Relaxed structures from a DFT study of an O vacancy near the interface of amorphous HfO2 on amorphous Al2O3

They can include metastable forms and reference structures, such as a clean host or a free molecule. Learned potentials proposed many of the starting structures, and made any amorphous part.

A periodic cell (Al52Hf40O157, charge -1, net moment 1 μB), relaxed in r2SCAN:
249
Lattice="11 0 0 0 11 0 0 0 23.3476" pbc="T T T"
Al 7.785 5.71 0.003
O 0.769 4.518 0.149
Hf 0.048 6.559 0.206
Hf 4.717 2.298 0.438
Hf 1.298 9.442 0.417
O 9.705 3.069 0.527
O 3.768 5.454 0.508
O 7.164 7.261 0.597
O 2.487 0.167 0.651
Hf 8.204 1.841 0.828
Hf 4.41 9.989 1.028
O 10.105 8.269 1.149
Hf 8.064 8.953 1.082
O 1.74 7.48 1.151
O 4.414 7.844 1.311
O 8.632 10.988 1.487
O 7.486 4.968 1.599
O 1.008 1.937 1.716
O 6.322 9.846 1.768
O 5.083 3.793 1.94
Hf 5.295 5.845 1.9
O 10.191 5.672 2.028
O 4.453 1.255 2.064
Hf 0.089 3.779 2.148
O 1.056 9.692 2.48
O 7.11 1.789 2.652
Hf 2.43 0.758 2.831
O 3.636 10.069 2.917
O 1.662 4.4 3.043
Hf 2.825 8.146 2.977
Hf 10.67 8.225 3.149
O 8.425 9.01 3.16
Hf 8.424 5.257 3.326
O 3.854 6.364 3.295
Hf 7.361 10.879 3.341
O 9.548 3.482 3.53
O 6.588 6.466 3.507
Hf 5.29 2.688 3.661
O 1.194 7.098 3.708
O 3.479 1.912 4.181
O 9.392 6.946 4.214
O 7.087 3.978 4.348
O 8.942 0.533 4.495
O 1.258 0.874 4.466
O 4.495 4.315 4.557
Hf 2.548 5.295 4.558
Hf 7.433 7.942 4.737
O 6.336 9.763 4.719
Hf 8.378 2.494 5.03
O 3.133 8.488 4.978
O 10.759 9.126 4.966
O 6.417 1.586 5.168
Hf 10.754 0.083 5.473
O 1.891 3.593 5.574
Hf 5.678 5.583 5.651
O 7.706 6.08 5.794
O 5.713 7.611 5.855
Hf 4.566 9.302 5.956
O 4.123 0.288 6.084
Hf 2.591 1.69 6.101
O 10.025 5.107 6.136
O 1.285 6.103 6.074
Hf 10.48 7.212 6.111
O 10.262 2.072 6.165
O 8.553 8.623 6.228
O 3.78 5.876 6.484
O 1.388 0.046 6.846
O 8.091 3.181 6.895
O 4.308 2.84 6.988
Hf 0.622 4.177 7.009
Hf 5.623 1.251 7.158
O 0.872 8.236 7.339
O 9.875 10.63 7.407
O 7.702 0.833 7.503
O 6.247 5.012 7.531
Hf 8.39 5.114 7.488
Hf 2.527 6.987 7.643
Hf 7.882 9.846 7.584
O 5.842 10.136 7.672
O 1.57 2.465 7.839
O 3.667 8.724 7.822
O 9.552 6.94 7.878
Hf 9.403 1.812 8.062
O 10.049 3.816 8.418
O 1.469 5.373 8.417
Hf 0.62 9.963 8.366
Hf 4.843 4.045 8.606
O 3.836 0.812 8.669
O 5.97 2.372 8.907
O 4.095 5.915 9.3
O 10.975 0.838 9.369
O 8.37 9.258 9.376
Hf 4.262 9.944 9.393
O 8.352 5.484 9.549
Hf 2.189 1.675 9.607
O 3.155 3.532 9.692
O 2.104 10.354 9.753
O 2.219 7.337 9.946
Hf 9.415 7.343 9.873
O 10.97 8.695 9.931
O 8.831 2.188 9.987
O 5.779 8.46 10
Hf 2.16 5.251 10.293
O 5.841 10.956 10.408
Hf 9.561 4.056 10.509
O 0.758 3.804 10.561
O 5.605 3.997 10.782
Hf 5.585 1.909 10.857
Hf 4.517 7.152 10.857
O 10.511 6.06 11.015
Hf 7.222 9.611 11.062
O 3.704 1.517 11.247
O 3.635 8.978 11.232
Hf 10.173 0.845 11.284
Hf 1.515 8.902 11.344
O 8.356 7.875 11.502
O 1.266 1.455 11.584
O 8.231 0.271 11.767
Al 6.504 4.76 12.046
O 3.2 5.952 12.008
O 6.121 6.501 12.023
O 10.14 2.693 12.111
O 8.24 4.447 12.052
O 10.963 10.12 12.103
Al 0.845 3.181 12.224
Al 2.725 1.218 12.72
O 6.46 2.076 12.687
Al 10.728 6.278 12.775
O 1.104 7.452 12.832
Al 7.462 7.331 12.972
O 6.809 9.097 13.002
O 0.607 4.772 13.109
O 2.117 10.457 13.202
Al 8.11 1.327 13.321
O 2.219 2.914 13.356
O 4.234 0.65 13.648
O 9.05 6.342 13.586
Al 2.724 6.614 13.612
O 9.805 0.721 13.687
O 6.569 4.579 13.842
Al 0.32 10.658 13.867
Al 8.358 4.533 13.972
O 3.534 8.194 13.987
Al 5.616 1.552 14.182
Al 3.565 10.016 14.244
O 8.617 2.801 14.295
O 7.006 0.475 14.527
O 4.378 5.863 14.481
Al 1.506 4.086 14.677
O 6.744 7.288 14.73
Al 6.825 9.71 14.669
O 0.855 1.184 14.883
Al 10.209 2.104 14.911
Al 4.892 7.527 15.005
Al 5.396 4.616 15.141
O 1.957 5.83 15.05
O 10.816 9.613 15.207
O 10.82 3.792 15.349
O 5.169 9.486 15.295
O 5.214 2.805 15.396
O 8.22 9.157 15.613
O 8.406 5.176 15.824
O 3.058 10.791 15.766
Al 8.215 7.269 15.859
Al 2.185 1.327 16.033
O 2.396 3.177 15.973
O 9.979 7.05 16.226
O 9.638 1.199 16.318
Al 9.316 10.399 16.355
Al 10.248 5.147 16.479
Al 0.054 8.432 16.505
O 4.297 7.326 16.672
Al 2.317 6.252 16.785
Al 4.339 10.284 16.985
O 1.633 7.91 17.129
Al 5.501 2.367 17.154
O 5.308 0.698 17.314
O 7.227 2.869 17.331
Al 7.409 4.723 17.268
O 0.788 5.472 17.32
O 7.326 7.116 17.445
Al 8.494 1.655 17.546
O 10.349 9.687 17.633
O 7.995 10.972 17.585
O 2.522 1.534 17.735
Al 2.569 3.375 17.76
Al 5.599 7.612 17.809
O 3.252 5.152 17.851
O 9.732 4.348 18
O 5.528 9.326 18.02
O 2.962 10.056 18.182
O 4.431 3.14 18.405
Al 4.943 4.948 18.461
Al 2.132 8.636 18.668
Al 6.871 10.251 18.697
O 1.253 3.521 18.968
Al 0.217 4.991 19.003
O 7.653 5.112 19.005
O 9.132 2.024 19.11
Al 2.715 0.492 19.245
O 5.34 6.564 19.164
Al 8.021 6.966 19.244
Al 10.723 10.368 19.238
O 0.886 0.631 19.544
Al 8.868 3.83 19.543
O 9.733 6.896 19.473
O 7.676 8.858 19.473
O 0.708 8.973 19.662
O 1.146 6.244 19.912
O 3.106 7.893 19.898
O 6.741 0.424 20.1
Al 1.045 2.294 20.227
O 2.794 1.962 20.301
O 5.384 4.424 20.26
Al 4.008 3.192 20.4
Al 0.018 7.532 20.425
O 9.504 10.774 20.417
Al 8.31 1.269 20.544
O 10.314 4.195 20.547
O 3.822 10.628 20.503
O 7.883 3.045 20.845
Al 2.714 6.297 20.752
Al 5.753 6.081 20.987
O 7.287 6.98 20.968
O 3.011 4.517 21.109
Al 4.016 8.872 21.111
Al 7.3 8.724 21.199
Al 5.307 0.289 21.272
O 5.118 2.233 21.409
O 5.703 9.37 21.497
Al 6.432 3.476 21.64
O 4.351 6.955 21.697
O 0.517 2.399 21.932
O 0.031 8.04 22.127
Al 9.631 10.631 22.175
O 8.554 1.024 22.324
Al 10.397 3.855 22.354
O 6.426 5.087 22.393
O 1.954 6.338 22.379
O 8.424 9.332 22.434
O 9.438 5.497 22.722
O 3.108 8.943 22.697
Al 2.517 4.561 22.89
O 0.177 10.961 22.944
O 5.113 0.383 23.045
O 2.846 2.798 23.234
Al 1.357 1.515 23.332
O 6.658 2.709 23.298
Al 3.312 7.152 23.341

A periodic cell (Al52Hf40O157), relaxed in r2SCAN:
249
Lattice="11 0 0 0 11 0 0 0 23.3476" pbc="T T T"
Al 3.455 7.215 0.016
O 0.767 4.544 0.152
Hf 10.968 6.562 0.241
Hf 1.156 9.49 0.336
O 2.332 0.191 0.462
Hf 4.854 2.27 0.47
O 9.73 3.011 0.528
O 3.776 5.556 0.62
O 6.901 7.226 0.604
Hf 8.192 1.782 0.765
O 9.777 8.043 1.144
Hf 7.926 8.91 1.12
Hf 4.459 10.043 1.081
O 1.361 7.711 1.442
O 4.324 7.891 1.447
O 8.517 10.912 1.399
O 1.027 1.984 1.626
O 7.511 5.031 1.582
Hf 5.426 5.827 1.868
O 6.221 9.796 1.946
O 4.334 1.073 1.98
O 5.11 3.748 1.979
O 10.226 5.607 2.025
Hf 0.059 3.765 2.136
O 0.615 10.034 2.233
O 6.983 1.725 2.481
Hf 2.342 0.786 2.742
O 3.224 9.914 2.713
O 1.699 4.348 2.987
Hf 10.716 8.315 2.992
Hf 2.905 7.945 3.223
O 8.457 9.066 3.154
Hf 8.48 5.279 3.348
O 3.93 6.243 3.361
Hf 7.396 10.922 3.408
O 9.572 3.473 3.523
O 6.619 6.48 3.504
Hf 5.367 2.633 3.702
O 1.178 7.175 3.909
O 3.519 1.875 4.111
O 9.491 6.993 4.095
O 7.117 3.927 4.321
O 9.075 0.549 4.384
O 1.346 0.837 4.454
Hf 2.65 4.998 4.532
O 4.575 4.252 4.625
Hf 7.602 7.957 4.728
O 6.459 9.731 4.772
O 10.838 9.122 4.886
O 6.595 1.464 5.019
Hf 8.49 2.467 5.042
O 3.352 8.329 5.111
Hf 10.84 0.044 5.438
Hf 5.881 5.565 5.541
O 1.957 3.449 5.6
O 7.937 5.973 5.557
Hf 10.828 7.173 5.945
O 5.91 7.548 5.915
O 4.296 0.227 6.004
Hf 2.725 1.565 6.108
O 10.383 1.998 6.111
O 10.32 5.081 6.06
O 1.609 5.981 6.069
Hf 4.786 9.288 6.069
O 8.671 8.572 6.245
O 4.484 2.728 6.787
O 1.504 10.969 6.807
O 8.304 3.184 6.862
O 4.162 5.635 6.86
Hf 0.838 4.151 7.143
Hf 5.735 1.181 7.281
O 6.576 4.96 7.345
Hf 8.652 5.164 7.339
O 1.084 8.21 7.256
O 7.847 0.81 7.395
O 10.02 10.584 7.392
Hf 2.778 7.009 7.539
Hf 8.045 9.817 7.588
O 6.018 10.097 7.682
O 9.861 6.907 7.783
O 3.78 8.835 7.827
O 1.73 2.41 7.857
Hf 9.574 1.743 8.001
Hf 5.014 4.09 8.222
Hf 0.777 9.924 8.363
O 10.158 3.809 8.467
O 1.847 5.266 8.466
O 3.977 0.796 8.56
O 6.098 2.483 8.863
O 8.334 5.64 9.341
O 0.069 0.812 9.354
O 8.518 9.224 9.389
O 3.174 6.973 9.501
Hf 4.298 10.052 9.504
O 3.718 3.27 9.583
Hf 2.246 1.695 9.715
O 2.161 10.451 9.74
Hf 9.53 7.282 9.829
O 8.877 2.007 9.861
O 0.284 8.469 9.935
O 5.037 5.368 10.031
O 5.794 8.614 10.035
Hf 2.836 4.986 10.268
Hf 9.116 3.989 10.358
O 5.897 0.093 10.457
O 1.465 3.583 10.565
Hf 5.537 2.086 10.944
Hf 4.583 7.318 10.934
O 7.229 3.737 10.973
O 10.295 5.772 10.989
Hf 7.311 9.655 11.072
Hf 10.15 0.973 11.254
O 3.654 1.326 11.26
O 3.5 9.024 11.256
O 8.492 7.861 11.499
Al 6.099 4.882 11.629
Hf 1.405 9.013 11.581
O 1.173 1.408 11.713
O 8.272 0.286 11.769
O 10.155 2.993 11.834
O 3.059 6.157 11.919
O 6.181 6.617 11.959
O 4.734 3.82 12.145
O 10.833 10.144 12.081
Al 0.913 3.24 12.188
Al 10.67 6.117 12.687
Al 2.696 1.193 12.779
O 6.325 1.776 12.786
O 0.916 7.434 12.802
Al 7.523 7.257 12.939
O 6.88 9.05 12.961
O 0.718 4.775 13.126
O 1.97 10.391 13.242
Al 7.995 1.289 13.332
O 2.198 2.866 13.429
O 9.836 0.939 13.543
O 6.698 4.72 13.459
O 8.997 6.062 13.454
Al 2.6 6.559 13.592
O 4.099 0.526 13.733
Al 5.051 4.257 13.879
Al 0.209 10.744 13.878
O 3.403 8.123 13.996
O 8.55 2.858 14.219
O 4.311 5.804 14.23
Al 8.209 4.577 14.26
Al 3.431 9.917 14.286
Al 5.529 1.263 14.437
O 7.092 0.311 14.579
Al 1.477 4.066 14.74
O 6.726 7.297 14.72
Al 6.78 9.551 14.666
Al 10.14 2.173 14.915
O 0.753 1.189 14.961
O 5.205 2.948 15.049
Al 4.824 7.382 14.956
O 1.951 5.815 15.106
O 5.079 9.4 15.233
O 10.644 9.652 15.16
O 10.735 3.861 15.377
O 8.126 9.094 15.725
O 2.836 10.634 15.803
O 2.327 3.13 16.023
O 8.261 5.234 15.962
Al 8.105 7.272 15.987
Al 2.108 1.276 16.08
O 9.468 1.203 16.233
O 9.902 7.078 16.213
Al 9.189 10.408 16.339
O 5.152 0.868 16.429
Al 10.991 8.48 16.473
Al 10.209 5.216 16.552
O 4.221 7.239 16.643
Al 5.41 2.577 16.812
Al 2.332 6.29 16.826
Al 4.291 10.34 16.868
O 1.592 7.996 17.129
O 7.149 2.903 17.177
Al 7.118 4.797 17.373
O 0.746 5.611 17.363
Al 8.339 1.667 17.473
O 7.214 7.118 17.54
O 10.293 9.755 17.604
O 7.875 10.975 17.596
O 2.445 1.479 17.777
Al 2.611 3.329 17.8
Al 5.473 7.594 17.847
O 5.49 9.396 17.922
O 3.152 5.169 17.965
O 4.402 3.077 18.141
O 9.777 4.422 18.084
O 3.037 10.111 18.269
Al 4.845 4.849 18.487
Al 2.085 8.733 18.664
Al 6.868 10.157 18.732
O 1.236 3.54 18.933
O 9.031 2.021 19.026
Al 0.265 5.015 19.002
O 7.654 5.101 19.102
Al 10.655 10.439 19.203
Al 2.65 0.554 19.319
O 5.23 6.579 19.255
Al 7.918 6.917 19.325
Al 8.873 3.821 19.523
O 7.524 8.774 19.548
O 0.8 0.693 19.616
O 9.603 7.037 19.599
O 0.644 9.053 19.657
O 2.967 7.977 19.985
O 6.645 0.395 20.051
O 0.99 6.294 20.069
Al 0.937 2.393 20.231
O 2.714 2.057 20.334
O 5.14 4.349 20.366
O 9.372 10.739 20.352
Al 8.211 1.27 20.462
Al 10.921 7.655 20.466
O 10.35 4.039 20.571
O 3.707 10.695 20.64
O 7.84 3.037 20.803
Al 2.571 6.412 20.846
Al 3.743 3.221 21.048
Al 5.619 6.044 20.989
O 7.195 6.905 21.087
O 2.768 4.689 21.211
Al 3.906 8.944 21.167
Al 5.281 0.286 21.293
Al 7.152 8.641 21.255
O 5.127 2.151 21.482
O 5.599 9.367 21.514
Al 6.383 3.464 21.578
O 4.285 7.003 21.741
O 0.536 2.391 21.992
Al 9.428 10.552 22.1
O 0.018 8.182 22.202
O 8.433 0.99 22.25
Al 10.401 3.845 22.374
O 6.306 5.045 22.413
O 8.28 9.261 22.456
O 1.937 6.535 22.596
O 9.4 5.496 22.714
O 3.108 8.978 22.863
O 10.938 10.918 22.906
O 3.234 3.057 22.984
Al 2.514 4.712 23.011
O 5.264 0.328 23.098
Al 1.029 1.341 23.309
O 6.718 2.76 23.271
Al 7.702 5.747 23.267

A periodic cell (Al52Hf40O157, charge +2), relaxed in r2SCAN:
249
Lattice="11 0 0 0 11 0 0 0 23.3476" pbc="T T T"
Al 7.755 5.728 0.026
O 0.758 4.553 0.146
Hf 10.985 6.581 0.277
O 2.337 0.234 0.425
Hf 1.176 9.536 0.362
Hf 4.804 2.207 0.489
O 9.723 3.009 0.507
O 3.813 5.541 0.588
O 6.906 7.197 0.661
Hf 8.19 1.771 0.798
O 9.749 8.029 1.148
Hf 7.916 8.896 1.121
Hf 4.472 10.004 1.12
O 4.328 7.872 1.448
O 8.5 10.892 1.403
O 1.328 7.741 1.479
O 1.023 1.999 1.59
O 7.524 4.983 1.643
Hf 5.43 5.79 1.885
O 4.348 1.016 2.012
O 5.086 3.709 1.981
O 10.233 5.608 2.033
O 6.218 9.756 2.003
Hf 0.055 3.761 2.14
O 0.553 10.073 2.209
O 7.02 1.719 2.544
Hf 2.319 0.793 2.724
O 3.133 9.889 2.655
O 1.699 4.342 2.979
Hf 10.711 8.318 2.995
Hf 2.897 7.922 3.222
O 8.465 9.053 3.159
O 3.924 6.222 3.348
Hf 8.494 5.265 3.395
Hf 7.401 10.897 3.425
O 9.577 3.455 3.53
O 6.621 6.471 3.524
Hf 5.36 2.632 3.719
O 1.183 7.143 3.934
O 3.501 1.88 4.093
O 9.507 6.989 4.104
O 7.117 3.92 4.345
O 9.07 0.531 4.399
O 1.333 0.833 4.436
Hf 2.632 5 4.533
O 4.567 4.256 4.627
Hf 7.621 7.95 4.742
O 10.863 9.114 4.881
O 6.514 9.744 4.851
Hf 8.49 2.449 5.045
O 6.567 1.476 5.068
O 3.378 8.358 5.075
Hf 10.839 0.033 5.431
Hf 5.887 5.57 5.524
O 1.939 3.446 5.591
O 7.949 5.965 5.56
Hf 10.845 7.154 5.936
O 5.935 7.55 5.932
O 4.287 0.208 5.994
Hf 2.714 1.553 6.077
O 10.393 1.985 6.108
O 10.333 5.066 6.053
O 1.621 5.967 6.118
Hf 4.791 9.267 6.093
O 8.716 8.533 6.259
O 4.444 2.717 6.757
O 4.178 5.671 6.845
O 1.509 10.955 6.796
O 8.328 3.176 6.865
Hf 5.756 1.181 7.199
Hf 0.862 4.141 7.158
O 7.863 0.802 7.337
O 6.562 4.919 7.324
Hf 8.655 5.149 7.324
O 1.107 8.192 7.265
O 10.023 10.572 7.394
Hf 2.774 6.98 7.605
Hf 8.038 9.81 7.551
O 6.01 10.117 7.699
O 1.753 2.393 7.844
O 9.905 6.869 7.79
O 3.802 8.794 7.86
Hf 9.574 1.736 7.984
Hf 4.947 4.105 8.147
Hf 0.779 9.903 8.336
O 10.175 3.799 8.476
O 2.018 5.148 8.475
O 3.979 0.796 8.566
O 6.116 2.499 8.768
O 0.094 0.816 9.339
O 8.325 5.637 9.318
O 8.5 9.215 9.358
Hf 4.309 10.064 9.505
O 3.81 3.221 9.625
O 3.062 6.988 9.607
Hf 2.264 1.663 9.681
O 2.159 10.402 9.746
O 8.861 1.99 9.849
Hf 9.519 7.276 9.792
O 0.259 8.476 9.934
O 5.008 5.392 10.027
O 5.789 8.617 10.052
Hf 9.098 3.983 10.331
O 5.937 0.11 10.405
Hf 2.901 4.949 10.358
O 1.534 3.529 10.565
Hf 5.505 2.1 10.743
O 7.197 3.774 10.935
O 10.309 5.766 10.944
Hf 4.564 7.341 10.946
Hf 7.318 9.654 11.045
Hf 10.175 0.956 11.208
O 3.666 1.258 11.223
O 3.516 9.044 11.337
O 8.472 7.87 11.476
Hf 1.407 9.022 11.537
Al 6.044 4.871 11.626
O 1.188 1.361 11.716
O 8.328 0.241 11.761
O 10.174 2.973 11.789
O 3.127 6.157 12.017
O 6.138 6.602 12.003
O 4.65 3.806 12.113
O 10.865 10.144 12.1
Al 0.93 3.179 12.16
O 6.42 1.827 12.592
Al 10.679 6.098 12.633
Al 2.715 1.116 12.737
O 0.938 7.42 12.798
Al 7.513 7.283 12.892
O 6.872 9.068 12.978
O 0.737 4.743 13.069
Al 8.052 1.302 13.251
O 1.983 10.373 13.331
O 2.201 2.804 13.447
O 8.967 6.015 13.357
O 9.865 0.967 13.534
O 6.583 4.651 13.479
O 4.181 0.435 13.613
Al 2.542 6.606 13.63
Al 4.938 4.167 13.857
Al 0.218 10.775 13.881
Al 5.588 1.32 14.041
Al 8.157 4.559 14.135
O 8.54 2.862 14.158
O 3.451 8.066 14.209
O 4.201 5.66 14.399
Al 3.484 9.92 14.353
O 7.042 0.38 14.525
Al 1.43 4.071 14.665
O 6.742 7.247 14.685
Al 6.727 9.615 14.666
Al 10.113 2.179 14.909
O 5.147 2.766 15.004
Al 4.906 7.205 15.006
O 0.717 1.216 15.058
O 1.737 5.874 15.103
O 10.534 9.733 15.148
O 10.708 3.872 15.332
O 5.08 9.479 15.352
O 8.272 5.23 15.823
O 8.02 9.118 15.797
O 2.972 10.871 15.797
Al 8.111 7.28 15.907
O 2.252 3.277 16.028
O 9.892 7.122 16.041
Al 2.118 1.42 16.097
O 9.365 1.278 16.231
Al 10.094 5.193 16.407
Al 10.89 8.567 16.424
Al 9.115 10.473 16.353
Al 5.397 2.571 16.796
Al 1.787 6.329 16.792
O 4.881 6.878 16.777
Al 4.303 10.446 16.957
O 1.513 8.067 17.079
O 5.245 0.911 17.179
O 7.094 3.085 17.171
Al 8.247 1.742 17.482
Al 7.721 4.777 17.5
O 0.358 5.701 17.479
O 7.853 0.03 17.614
O 7.435 6.835 17.567
O 10.235 9.792 17.6
O 4.508 3.799 17.675
O 2.629 1.691 17.78
Al 2.562 3.528 17.783
O 9.426 4.366 17.939
O 2.787 5.481 17.928
Al 4.496 5.541 17.959
Al 5.881 7.733 18.047
O 5.421 9.405 17.97
O 2.93 10.17 18.22
Al 2.05 8.762 18.666
Al 6.766 10.279 18.708
O 1.114 3.658 18.89
O 8.931 2.022 19.062
Al 0.076 5.138 19.152
O 5.297 6.516 19.212
Al 10.652 10.49 19.189
Al 2.691 0.627 19.277
O 7.536 5.015 19.275
Al 7.978 6.797 19.443
O 7.349 8.677 19.373
O 0.818 0.763 19.507
O 9.674 6.883 19.618
O 0.6 9.071 19.638
Al 8.768 3.74 19.657
O 2.971 7.988 19.947
O 6.648 0.368 20.115
O 1.002 6.348 20.112
O 2.752 2.159 20.245
Al 0.986 2.445 20.173
O 9.368 10.707 20.355
Al 8.197 1.222 20.54
O 10.251 4.16 20.545
Al 10.931 7.688 20.513
O 5.134 4.284 20.587
O 3.676 10.729 20.608
Al 2.585 6.421 20.878
O 7.84 2.968 20.953
Al 5.647 5.951 21.016
Al 3.754 3.252 21.12
O 7.182 6.931 21.069
Al 3.866 8.973 21.147
O 2.697 4.686 21.215
Al 7.108 8.662 21.189
Al 5.252 0.274 21.327
O 5.561 9.363 21.44
O 5.09 2.086 21.551
Al 6.356 3.438 21.681
O 4.291 6.969 21.693
O 0.505 2.437 21.911
Al 9.441 10.499 22.123
O 0.001 8.223 22.217
O 8.437 0.925 22.299
Al 10.38 3.883 22.383
O 8.245 9.223 22.411
O 6.421 5.053 22.466
O 1.951 6.566 22.628
O 9.419 5.52 22.731
O 3.132 8.975 22.853
O 10.966 10.937 22.861
O 3.193 3.046 22.992
Al 2.503 4.719 23.024
O 5.274 0.255 23.124
Al 1.028 1.386 23.259
O 6.671 2.711 23.344
Al 3.507 7.208 23.341

A periodic cell (Al52Hf40O157, charge +1, net moment 1 μB), relaxed in r2SCAN:
249
Lattice="11 0 0 0 11 0 0 0 23.3476" pbc="T T T"
O 6.673 2.727 0.004
O 0.77 4.553 0.142
Hf 0.014 6.581 0.275
O 2.375 0.228 0.426
Hf 1.204 9.533 0.35
Hf 4.801 2.21 0.48
O 9.727 3.034 0.505
O 3.833 5.524 0.579
O 6.94 7.224 0.652
Hf 8.196 1.797 0.806
Hf 7.951 8.91 1.137
Hf 4.496 10 1.108
O 9.786 8.039 1.161
O 4.357 7.855 1.437
O 8.513 10.918 1.428
O 1.36 7.743 1.477
O 1.044 1.997 1.586
O 7.538 5.003 1.623
Hf 5.449 5.788 1.869
O 4.364 1.024 2.015
O 5.096 3.712 1.981
O 10.253 5.61 2.037
O 6.236 9.757 2.012
Hf 0.069 3.761 2.13
O 0.602 10.073 2.215
O 7.035 1.734 2.563
Hf 2.329 0.777 2.721
O 3.176 9.883 2.657
O 1.707 4.345 2.984
Hf 10.744 8.319 2.999
Hf 2.921 7.914 3.205
O 8.488 9.066 3.172
O 3.948 6.214 3.349
Hf 8.508 5.272 3.378
Hf 7.41 10.906 3.426
O 9.582 3.456 3.516
O 6.638 6.48 3.514
Hf 5.355 2.627 3.711
O 1.207 7.142 3.927
O 3.501 1.872 4.095
O 9.522 6.992 4.102
O 7.123 3.933 4.333
O 9.072 0.54 4.409
O 1.334 0.834 4.433
Hf 2.638 5.007 4.538
O 4.57 4.245 4.631
Hf 7.634 7.952 4.739
O 10.876 9.117 4.884
O 6.54 9.752 4.871
Hf 8.488 2.461 5.036
O 6.564 1.49 5.078
O 3.389 8.354 5.064
Hf 10.842 0.038 5.433
Hf 5.89 5.571 5.509
O 1.942 3.449 5.592
O 7.954 5.97 5.558
Hf 10.83 7.157 5.946
O 5.943 7.553 5.924
O 4.284 0.208 5.991
O 10.325 5.063 6.05
Hf 2.712 1.552 6.08
O 10.393 1.994 6.11
O 1.607 5.969 6.116
Hf 4.795 9.268 6.088
O 8.733 8.52 6.262
O 4.43 2.718 6.762
O 4.171 5.677 6.822
O 1.501 10.956 6.798
O 8.32 3.177 6.859
Hf 5.749 1.185 7.206
Hf 0.853 4.138 7.153
O 6.553 4.918 7.311
Hf 8.648 5.147 7.324
O 1.1 8.195 7.268
O 7.854 0.803 7.351
O 10.013 10.576 7.387
Hf 8.031 9.809 7.539
Hf 2.769 6.982 7.593
O 6.005 10.118 7.698
O 1.737 2.39 7.845
O 9.908 6.859 7.798
O 3.797 8.795 7.846
Hf 9.567 1.737 7.984
Hf 4.937 4.11 8.145
Hf 0.764 9.905 8.343
O 10.163 3.804 8.475
O 2.022 5.142 8.462
O 3.966 0.798 8.559
O 6.102 2.506 8.769
O 0.071 0.813 9.34
O 8.309 5.641 9.315
O 8.483 9.213 9.346
Hf 4.293 10.064 9.498
O 3.798 3.218 9.623
O 3.06 6.986 9.588
Hf 2.248 1.665 9.686
O 2.147 10.415 9.734
O 8.848 1.997 9.843
Hf 9.505 7.278 9.8
O 0.245 8.479 9.935
O 4.998 5.395 10.014
O 5.77 8.619 10.041
Hf 9.081 3.985 10.333
O 5.911 0.115 10.401
Hf 2.892 4.949 10.352
O 1.515 3.537 10.561
Hf 5.483 2.107 10.755
O 7.18 3.771 10.929
Hf 4.546 7.344 10.944
O 10.285 5.768 10.951
Hf 7.296 9.661 11.038
Hf 10.15 0.959 11.214
O 3.645 1.265 11.232
O 3.494 9.047 11.313
O 8.459 7.881 11.477
Al 6.04 4.878 11.627
Hf 1.387 9.013 11.557
O 8.293 0.257 11.75
O 1.165 1.369 11.709
O 10.154 2.976 11.787
O 3.088 6.167 11.994
O 6.13 6.613 11.985
O 4.635 3.829 12.108
O 10.836 10.144 12.092
Al 0.91 3.191 12.16
O 6.374 1.83 12.605
Al 10.652 6.097 12.648
Al 2.687 1.132 12.746
O 0.908 7.419 12.798
Al 7.495 7.291 12.9
O 6.838 9.081 12.956
O 0.703 4.741 13.078
Al 8.013 1.308 13.256
O 1.96 10.374 13.3
O 2.183 2.819 13.433
O 8.945 6.026 13.362
O 9.827 0.959 13.531
O 6.579 4.669 13.46
Al 2.54 6.585 13.634
O 4.136 0.457 13.652
Al 4.935 4.196 13.859
Al 0.194 10.77 13.878
Al 5.553 1.333 14.08
O 8.511 2.869 14.159
Al 8.133 4.578 14.17
O 3.413 8.084 14.151
O 4.196 5.704 14.349
Al 3.444 9.915 14.345
O 7.01 0.379 14.515
Al 1.395 4.058 14.686
O 6.726 7.286 14.679
Al 6.717 9.611 14.656
Al 10.088 2.182 14.902
O 0.706 1.21 15.01
O 5.136 2.808 15.002
Al 4.875 7.267 14.988
O 1.741 5.851 15.102
O 10.568 9.711 15.153
O 10.664 3.874 15.342
O 5.062 9.431 15.338
O 8.045 9.146 15.742
O 8.211 5.27 15.842
O 2.906 10.781 15.811
Al 8.089 7.305 15.935
O 2.218 3.222 16.026
Al 2.087 1.364 16.094
O 9.873 7.115 16.085
O 9.385 1.261 16.23
Al 10.902 8.539 16.436
Al 9.13 10.462 16.358
Al 10.02 5.179 16.463
O 4.725 6.954 16.73
Al 5.385 2.532 16.799
Al 1.819 6.267 16.811
Al 4.299 10.381 16.949
O 5.197 0.857 17.012
O 1.509 8.011 17.101
O 7.08 2.974 17.193
Al 8.289 1.73 17.505
Al 7.471 4.763 17.488
O 0.366 5.633 17.479
O 7.879 0.02 17.629
O 7.411 7.055 17.597
O 10.252 9.783 17.603
O 2.528 1.613 17.781
Al 2.545 3.467 17.791
O 4.407 3.573 17.798
Al 4.643 5.372 17.846
O 9.308 4.364 17.919
O 2.875 5.395 17.865
Al 5.748 7.691 17.965
O 5.483 9.404 18.017
O 2.963 10.116 18.236
Al 2.056 8.72 18.669
Al 6.856 10.234 18.763
O 1.099 3.635 18.913
O 8.974 2.038 19.078
Al 0.081 5.137 19.173
O 5.243 6.508 19.176
Al 10.656 10.467 19.201
Al 2.694 0.584 19.278
O 7.52 5.098 19.302
Al 8 6.889 19.409
O 7.558 8.785 19.512
O 0.837 0.712 19.555
Al 8.742 3.794 19.621
O 9.712 6.849 19.611
O 0.606 9.049 19.64
O 2.98 7.991 19.969
O 6.666 0.399 20.117
O 1.045 6.339 20.102
O 2.764 2.13 20.238
Al 0.995 2.404 20.169
O 9.402 10.754 20.381
Al 8.219 1.255 20.539
O 10.226 4.188 20.547
Al 10.955 7.664 20.514
O 5.153 4.274 20.58
O 3.707 10.717 20.615
O 7.836 2.992 20.933
Al 5.688 5.951 20.936
Al 2.635 6.406 20.856
Al 3.771 3.244 21.078
O 7.195 6.955 21.065
Al 3.908 8.961 21.144
O 2.72 4.671 21.212
Al 7.159 8.677 21.244
Al 5.28 0.278 21.326
O 5.597 9.372 21.469
O 5.092 2.09 21.568
Al 6.363 3.453 21.682
O 4.328 6.961 21.68
O 0.508 2.442 21.904
Al 9.468 10.547 22.135
O 0.037 8.21 22.222
O 8.453 0.962 22.312
Al 10.381 3.892 22.364
O 6.432 5.07 22.452
O 8.296 9.258 22.457
O 1.98 6.552 22.62
O 9.44 5.544 22.736
O 3.159 8.968 22.855
O 0.003 10.951 22.873
O 3.16 3.013 23
Al 2.516 4.707 23.011
O 5.301 0.266 23.132
Al 1.089 1.406 23.245
Al 7.766 5.755 23.342
Al 3.54 7.193 23.32
